First-principles data

Q: What does DFT-r2SCAN give for NbV₂Si₆ (space group C222)?
A: The enthalpy of formation is -0.5 eV/atom.

Task: estimate the DFT-r2SCAN result for Y₂Ni₄GaSi₃ (space group P-4m2).
Answer: R(450 nm) 41 %, R(550 nm) 48 %, R(633 nm) 50 % and R(650 nm) 51 %

Q: What does DFT-r2SCAN give for Mg₂In₈Sn (space group C2/m)?
A: The density of states at the Fermi energy including spin-orbit interaction is 0.43 per eV per atom.

Q: What does r2SCAN+rVV10 give for C₂₀H₂₀CuN₁₀O₈ (space group P-1)?
A: The enthalpy of formation is -0.2 eV/atom.